Computed values

According to DFT-HSE06, the (100) surface of BaNi2SnSb (P4/nmm) (9.0 Å film) (remark: doubtful: it includes the strain energy of another functional's geometry) has an E_surf of 0.79 J/m2. According to DFT-HSE06, the Br_Cl defect (next to 5 Ag and 1 Na) in NaAg2Cl3 (I4/mmm) (1 in 15) has a calculated largest E_g near the Fermi energy of 2.766 eV and a calculated energy gap between occupied and unoccupied states of 2.766 eV. According to DFT-r2SCAN, the neutral Mg_Ti defect in MgTi3C (Pm-3m) (40-atom cell) has a DOS within ~0.4 eV of E_F of 0.591 states/eV per atom. At the DFT-HSE06 level, the Pb_Al defect in Rh3Ga2Al2 (R-3m) (1 in 8) shows a substitution energy of 2.63 eV. At the BLYP level, 4H-Ag (P63/mmc) shows a DOS within ~0.4 eV of E_F of 0.272 states/eV per atom. According to DFT-r2SCAN, the neutral Mo_Ru defect in Mo3Ru (Pm-3n) (32-atom cell, Ru-rich) has a formation enthalpy of 0.04 eV. According to WC, Cs2Rb2TeSSe4 (Cm) has a calculated E_g of 0.86 eV. At the DFT-PBEsol level, the neutral V_H defect (site 2 of 2) in GdH2O2Cl (P21/m) (24-atom cell) shows a total spin moment m_s of the cell of 29 Bohr magnetons and a maximum local spin moment of 6.887 Bohr magnetons. At the DFT-HSE06 level, the Se_Cl defect (site 1 of 2) in Li6NCl3 (P-3m1) (1 in 12) (remark: doubtful) shows a calculated largest E_g near the Fermi energy of 3.699 eV, a total spin moment m_s of the cell of 0.000 Bohr magnetons and a maximum local spin moment of 0.000 Bohr magnetons. At the vdW-DF-cx level, a (110) slab of CrMnIrSi (F-43m) (4.1 Å film) shows a WF of 4.31 eV. According to DFT-PBEsol, Al substituting for Ni in BaSrNiMoO6 (F-43m) (1 in 4) has a cell parameter a of 7.884 angstrom, an average distance from the dopant site to its 6 nearest neighbors of 1.952 angstrom and a volume change per atom of -0.603 %. According to DFT-PBEsol, Fe2GeO5 (Cmcm) has a DOS within ~0.4 eV of E_F of 0.552 states/eV per atom, a spin polarization near E_F of -34.63 % and a maximum local spin moment of 3.162 Bohr magnetons. According to DFT-PBEsol, BaSrAgB2S6 (Cm) has an E_form of -1.01 eV/atom. According to r2SCAN+rVV10, the Tl_In defect in Hf2Ir2Co2InGa (P-4m2) (1 in 4) has a DOS within ~0.4 eV of E_F of 0.307 states/eV per atom, a spin polarization near E_F of 67.71 %, a total spin moment m_s of the cell of 8.234 Bohr magnetons and a maximum local spin moment of 1.337 Bohr magnetons. According to r2SCAN+rVV10, the Cu_Pd defect in δ-Pd2Al3 (1 in 18) has a substitution energy of 1.36 eV. According to MACE-MPA-0 (machine-learned potential), a (100) slab of Ag5Cu4 (Fmm2) (7.8 Å film) has an E_surf of 0.93 J/m2. According to DFT (LDA), Cu2SiS3 (Imm2) (remark: doubtful: the gap is so narrow that the bands may be inverted) has a harmonic mean of the directional hole effective masses of 1.150 m0. At the vdW-DF-C09 level, a neutral H interstitial in HCrO2 (Cc) (32-atom cell) (remark: doubtful) shows a total spin moment m_s of the cell of 0.392 Bohr magnetons and a maximum local spin moment of 2.916 Bohr magnetons. According to TM, a neutral Ge vacancy in Zr3CuAl3Ge2 (P-62m) (27-atom cell, from the pure elements) (remark: doubtful: it includes the strain energy of another functional's geometry) has a formation enthalpy of 3.24 eV. At the SCAN+rVV10 level, a neutral Si vacancy in Y2Cr2CSi2 (C2/m) (28-atom cell) shows a DOS within ~0.4 eV of E_F of 0.569 states/eV per atom. According to r2SCAN+rVV10, a sheet of Nb2Mo2S3Se5 (Cm) (2 layers) has a cleavage energy E_cl of 0.41 J/m2. At the DFT-r2SCAN level, Pb4S3Se (Cmmm) shows a calculated largest E_g near the Fermi energy of 0.618 eV and a calculated energy gap between occupied and unoccupied states of 0.618 eV. At the DFT-PBEsol level, SrLaScSnO6 (R3) shows a conduction-band effective mass of 0.80 m0. At the PBEsol+D3 level, a (11-20) slab of Hg3ZnTe4 (R3m) (11.3 Å film) (remark: doubtful: it includes the strain energy of another functional's geometry) shows an E_surf of 0.41 J/m2.